Simulation summary

Calculations on o-ZrO2:Ce (Pca2₁, 12.5% of cations) with the dopants filling successive neighbouring cation planes stacked along [010] (shift-across path via Pbcm (O crosses the cation planes), homogeneous reversal, Zr28Ce4O64 cell, zero stress) with r²SCAN (remark: the same calculation in r2SCAN+rVV10 missed its lab check; real films switch at far lower fields) yield a forward intrinsic coercive field (maximum-slope estimate from the switching path) of 13.4 MV/cm and an intrinsic coercive field for backward switching, from the steepest slope of the energy path of 13.4 MV/cm.

With HSE, we obtain for Zr on Si's site next to interstitial O in alpha-quartz SiO2 (P3221) (charge +2, spin 1, about C1 symmetry, nucleus: O with 1 O at 1.22 Å and 1 Si at 1.91 Å, 1.22 Å from the atom with the most spin) a l = 1 component of the spin population in the atom's PAW sphere of 0.578 electrons.

Calculations on Al substituting for C at the (0001) stacking fault, (4,1) in Zhdanov notation, in CSi (P6_3mc) (4H polytype, Zhdanov notation read towards the Si face, charge state -1) with r2SCAN (VASP) (remark: not checked against measurements; uncertain by about 0.005 eV from the potential step across the fault) yield an energy change on moving the guest from a bulk cubic site on its lower-energy side of the polar fault to the site nearest the fault plane (negative if bound) of -0.044 eV and an energy change on moving the guest from a bulk cubic site on its lower-energy side of the polar fault to the lowest-energy site near the fault (negative if bound) of -0.138 eV.

Calculations on InGaZnO4 (R3m) with Ti on 6.25% of the In sites (7.7×10²⁰ cm⁻³) (crystal with Ga and Zn in separate layers, periodic array of neutral dopants, at the undoped r2SCAN lattice, no spin-orbit coupling) with LAK on r2SCAN geometries (remark: not checked against measurements; dopant states pin the Fermi level, so the carrier count is an estimate) yield an E_F relative to the CB edge (undoped host, rigid bands, equal number of added electrons) of 0.902 eV and a DOS at the Fermi level in the rigid-band approximation (undoped host, same electron density) of 1.4e+21 per eV per cm³.

With LAK ΔSCF on r2SCAN geometries, we obtain for a random atom in InGaZnO4 in the amorphous phase (pristine structure) (remark: not checked against measurements; a learned potential made the glass) a mean shift in O 1s core-electron binding energy (ΔCEBE) across 64 sites, measured from the oxygen average in the defect-free film of 0.02 eV, a XPS binding-energy shift of O 1s from the oxygen average in the defect-free film (lowest value among 64 sites) of -0.94 eV, an O 1s core-level shift (CLS) from the mean O 1s BE of the defect-free film, maximum across 64 sites of 1.10 eV, a dispersion (1 s.d.) of oxygen 1s core-level shifts among 64 sites of 0.46 eV, a ΔBE(O 1s) vs. the defect-free film's O mean, avg. of the 5 sites bonded to 2 Ga + 1 Zn of 0.39 eV and an O 1s XPS binding-energy shift from the element's average in the defect-free film (mean over the 6 sites with a bonding environment of 2 In, 1 Ga and 1 Zn) of -0.03 eV.

With r²SCAN, we obtain for an O atom (bonded to 1 Ga and 3 Zn; 3.55 Å from the defect) at interstitial H (charge +1; as a hydroxyl; nearest metals Ga at 2.4 Å, Zn at 2.5 Å, Zn at 2.6 Å, Ga at 2.8 Å and Zn at 3.1 Å) in amorphous Ga-Zn-O with Ga:Zn = 1:2 (remark: such values missed their lab check; a learned potential made the glass) a C_Q(¹⁷O) of -2.60 MHz and a quadrupolar asymmetry of 0.81.

With rev-vdW-DF2, we obtain for PH on the Ni/Si-terminated NiSi(010) surface (b < a < c setting) (remark: this method missed its lab check) a formation energy referenced to gas-phase PH3 and H2 of -1.41 eV.

Calculations on the gas-phase reaction SiMe(OMe)3 → SiMe(OMe)2 + OMe with r2SCAN-D4//PBE0-D3(BJ) (remark: not checked against measurements) yield a bond dissociation enthalpy, ΔH_298 of 475.1 kJ mol⁻¹.

With r2SCAN+rVV10, we obtain for wurtzite Al0.75Sc0.25N alloyed with In at 2.08% of the cation sites (no applied stress, one SQS realization with cell contents Al35Sc12InN48) an ε_⊥^S (static, E ⊥ c) of 9.12 and a static dielectric tensor component ε_33 at fixed strain of 11.94.

With LDA on rescaled PBEsol geometries, we obtain for the (5 -1 1) free surface of Ni-Al compound NiAl (Pm-3m) (unreconstructed, vicinal to Al-ended (100), third lowest-energy edge termination in PBEsol at midway chemical potentials, whose least coordinated atom is Al with 4 neighbours, with 1 more Al atom per period than the crystal and its terraces would have) (remark: not checked against measurements) a workfunction of 4.3 eV.

With optB88-vdW//rev-vdW-DF2, we obtain for COOH* → CO2* + H* on Ru(0001) precovered with 11.8 O/nm² (slab area 1.02 × 10⁻¹⁴ cm² per cell) (remark: the same calculation in rev-vdW-DF2 missed its lab check on clean surfaces' barriers) an energy barrier for the surface reaction from the adsorbed initial state of 1.47 eV and an activation barrier for the back reaction starting from separately adsorbed products of 1.71 eV.

With HISS, we obtain for an O vacancy with added F near the interface of amorphous HfO2 on amorphous In3GaZn2O8 (2.9 Å into the amorphous In3GaZn2O8 from interface 1) (remark: one site in one model; not checked against measurements) an E_bind of F (isolated-atom reference, positive = stable against loss of the atom), same charge +1 with and without the atom of 5.60 eV and a detachment energy of fluorine as a free atom when the Fermi level lies at the conduction band edge of amorphous In3GaZn2O8 of 5.34 eV.

Calculations on the divacancy (V(Si)–V(Si)) in diamond cubic Si (Fd-3m) (charge +1, spin 1/2, about C2h symmetry, nucleus: Si with 4 Si at 2.35 to 2.37 Å, 5.91 Å from the atom with the most spin, mean of 4 alike) with r2SCAN on HSE06 geometries (remark: the ground state is unsure; not the lowest state that a search found) yield a spin density integrated over the atom's Voronoi cell of 0.010 electrons.

With CCSD(T)//PBE0-D3(BJ), we obtain for the gas-phase reaction GeH3(OtBu) → GeH2 + tBuOH (remark: not checked against measurements) a ΔH^‡(298 K), single step of 231.1 kJ mol⁻¹.

Calculations on a F–H defect pair (F(O)–H(i)) in polar orthorhombic HfO2 (Pca2_1) (lowest-energy configuration for each charge state) with HSE (remark: not checked against measurements) yield a (0/2−) charge transition level above the VBM of 5.35 eV, a pressure derivative of the (0/-2) level position above the valence-band maximum of 13 meV/GPa and a pressure coefficient of E_C − ε(0/-2) of -5 meV/GPa.

Calculations on the aqueous oxidation of the Si-Sn bond of Si(OH)3-SnH3 (a cluster model of SiGeSn) by H2O2 (3 further explicit waters, etchant at 1 mol/L, multistep oxidation) with PBE0-D3(BJ)/SMD//B3LYP-D4 (remark: this method missed its lab check; the change with temperature is unreliable) yield a log10 of the pseudo-first-order Eyring rate constant per bond in s⁻¹ at 80 °C and 1 mol/L etchant of 1.8.

With r2SCAN-D4//PBE0-D3(BJ), we obtain for the gas-phase reaction CH3N(CH3)CHCH2 → HN(CH3)2 + C2H2 (remark: not checked against measurements) a 298 K enthalpy of reaction of 184.2 kJ mol⁻¹.

With ωB97M-V//ωB97X-D3(BJ), we obtain for bond scission in a free GaH3(NH3) molecule to form GaH3 and NH3 (remark: not checked against measurements) a ΔE_diss(0 K) of 0.80 eV.

Calculations on a polar o-phase (Pca21) Hf0.5Zr0.5O2(001) capacitor with SrO-terminated SrVO3(001) top and bottom electrodes shorted together (8 cation planes thick, ordered alloy, cubic perovskite SrVO3 strained to fit the film, abrupt single-domain model, polarization counted from cubic fluorite) with HSE06 band edges on the r2SCAN+rVV10 line-up (remark: this method missed its lab check; the electrode is strained by up to 6.8%; sensitive to spin) yield a φ_Bn at the interface where P points from the electrode into the film of 2.10 eV, an electron SBH at the interface on the head side of the polarization vector of 2.45 eV, a hole barrier Φ_h at the interface with negative bound polarization charge of 3.67 eV and a depth of the valence-band maximum below the electrode Fermi level (P toward the interface) of 3.32 eV.

Calculations on splitting of chemisorbed Mo(CH2CHCH2) into a molybdenum adatom and adsorbed CH2CHCH2 on Mo(110) with rev-vdW-DF2 (remark: this method missed its lab check) yield an energy barrier for the surface reaction from the adsorbed initial state of 0.54 eV.

With GGA-PBEsol, we obtain for Hf on Ge's site in rutile GeO2 (P42/mnm) (neutral) an on-site spring constant k_min of hafnium in the most compliant direction of 18.1 eV/Å², an intermediate principal value of the onsite force-constant tensor Φ_ii of the hafnium atom of 27.1 eV/Å² and a largest eigenvalue of the on-site force-constant matrix of Hf of 36.4 eV/Å².

Calculations on gaseous VO(OH)2⁺ (singlet, cation of: dihydroxooxovanadium) with ωB97X-D3(BJ) yield a Hirshfeld atomic charge of V of 1.04 e, a partial charge (Hirshfeld) of the lone O on central V of -0.15 e and a Hirshfeld partial charge of each hydroxide ligand of 0.05 e.

With r²SCAN, we obtain for a substrate-free layer, 1.75 nm thick, parallel to the (0001) plane of MoP (molybdenum phosphide) (P-6m2) (thickness 11 atomic layers, two Mo-terminated surfaces, plus an ordered top-side H adlayer, areal density 5.5 at./nm², T = 300 K, I ∥ [11-20]) (remark: not checked against measurements) a Sharvin conductance per width G_Sh/W at a Fermi-level offset of -0.2 eV of 11.5 G₀/nm, a Sharvin conductance per width G_Sh/W at a Fermi-level offset of -0.1 eV of 11.2 G₀/nm, a Sharvin conductance per width G_Sh/W at a Fermi-level offset of +0.1 eV of 11.4 G₀/nm and a Sharvin conductance per width G_Sh/W at a Fermi-level offset of +0.2 eV of 12.3 G₀/nm.

With r2SCAN+rVV10, we obtain for a 4-layer stack of BN in Ab Ba Ab Ba stacking (atomic planes listed from the bottom, A/B/C for anions and a/b/c for cations) a vertical distance between the adjacent surface atomic planes of layers 1 and 2, counted from the bottom of 3.286 angstrom, a vertical distance between the adjacent surface atomic planes of layers 2 and 3, counted from the bottom of 3.272 angstrom and a vertical distance between the adjacent surface atomic planes of layers 3 and 4, counted from the bottom of 3.286 angstrom.

With HISS, we obtain for a C-for-O substitution (C(O)) in monoclinic Ga2O3 (3-fold Ga-coordinated O site, mean distance 1.87 Å, total magnetic moment 0 μB for q = 0 and 1 μB for q = -1) (remark: one vibration describes it poorly; such values missed their lab check) a Huang–Rhys factor for lattice relaxation after the charge-state change -1 → 0, evaluated in charge state 0 of 23, an energy of the effective phonon mode at charge 0, 1D configuration coordinate for the 0/-1 transition of 73 meV and an energy of the effective phonon mode at charge -1, 1D configuration coordinate for the 0/-1 transition of 37 meV.

With LAK ΔSCF on r2SCAN geometries, we obtain for an added O atom (bonded to 2 Hf at 2.02 to 2.10 Å and 1 Ti at 2.07 Å; 2.1 Å into the monoclinic HfO2(010) from the electrode's outer plane) at interstitial O (2.1 Å into the monoclinic HfO2(010) from the electrode's outer plane) in a stack of TiN(001)/m-HfO2(010)/TiN(001) stack (remark: atoms' shifts narrowly missed their lab check; one small model of the interface; the stack has a lower, rebuilt form; includes a wider rearrangement of the stack; atoms move off their sites; the shift's zero is unsure by a few tenths of an eV) an O 1s core-level shift relative to the mean binding energy 3 to 5.5 Å from the metal in defect-free monoclinic HfO2(010) of -0.76 eV.

Calculations on a substrate-free layer, 1.78 nm thick, parallel to the (111) plane of Ir (Fm-3m) (8 layers of atoms, upper face decorated with ordered oxygen adatoms (7.8 nm⁻²), J ∥ [1-21], T = 300 K) with RPBE on rescaled r2SCAN geometries (remark: not checked against measurements) yield a Sharvin conductance per width G_Sh/W at a Fermi-level offset of -0.2 eV of 33.6 G₀/nm, a Sharvin conductance per width G_Sh/W at a Fermi-level offset of -0.1 eV of 33.1 G₀/nm, a Sharvin conductance per width G_Sh/W at a Fermi-level offset of +0.1 eV of 32.8 G₀/nm and a Sharvin conductance per width G_Sh/W at a Fermi-level offset of +0.2 eV of 32.9 G₀/nm.

With r2SCAN+rVV10, we obtain for the band of the antisymmetric N-H stretch of weakly hydrogen-bonded NH2 bonded to Al (4 modes per cell) at the reacting site after the step N-H* + MoO2Cl2 → N-MoO2Cl* + HCl on AlN(10-10) passivated with one NH2 group on every outermost Al and one H atom on every outermost N (computational cell 0.9 nm² in area) (remark: not checked against measurements; the product may have lower forms) an infrared intensity per cell for polarization perpendicular to the surface of 6.2 km/mol.

Calculations on N on O's site in amorphous In-Zn oxide (In:Zn = 2:1) (at an O site originally bonded to In at 2.05 Å, In at 2.11 Å, In at 2.13 Å) with HSE (remark: a learned potential made the glass; not checked against measurements, and a related check on crystals missed; a single hole may be bound too weakly; one site in one model) yield an effective correlation energy U_eff of 0.32 eV.

Calculations on the reaction Ti(N(CH3)2)4* → Ti(CH3NCH2)(N(CH3)2)3* + H* on Al-terminated γ-TiAl(110) with harmonic transition-state theory on r2SCAN+rVV10//rev-vdW-DF2 (remark: the same calculation in rev-vdW-DF2 missed its lab check on barriers; DFT didn't follow the whole path; the slab's lower magnetic state isn't used) yield a base-10 logarithm of the forward reaction rate constant in s⁻¹ at 200 °C of 1.5, a base-10 logarithm of the forward reaction rate constant in s⁻¹ at 300 °C of 3.6, a base-10 logarithm of the forward reaction rate constant in s⁻¹ at 400 °C of 5.0, a log10 of the backward rate constant in site⁻¹ s⁻¹ at 300 °C and unit coverages of -0.2 and a log10 of the probability of reaction per surface impingement from the gas at 300 °C of -4.3.

With r2SCAN+rVV10, we obtain for the reaction Si-O + HCl → Si-Cl + H-O of one molecule with one Si-O bond in Si2N2O glass (lowest located in a site search for this bond type) (remark: this method missed its lab check on reaction energies; a learned potential made the glass; the attacked bond doesn't fully break) a reaction energy ΔE referenced to the isolated molecule and the bare glass, negative if favorable of -0.33 eV.

With PBEsol on r2SCAN+rVV10 geometries, we obtain for Y-doped rutile TiO2 with 2 Y replacing Ti and 1 O vacancy per 8 formula units ((110) film with in-plane lattice fixed to IrO2, most favorable arrangement found, space group Cm, No. 8, a ≤ b in the ideal rutile frame) (remark: not checked against measurements; the rutile cell is partly reconstructed; for one orientation of the dopants) a site-averaged aa component of the Ti Born effective charge tensor of 4.88 e, a mean titanium dynamical effective charge along the b axis of 5.28 e, a mean Born effective charge Z*_cc of Ti of 5.87 e, a site-averaged aa component of the Y Born effective charge tensor of 3.75 e, a mean yttrium dynamical effective charge along the b axis of 4.07 e and a mean Born effective charge Z*_cc of Y of 4.40 e.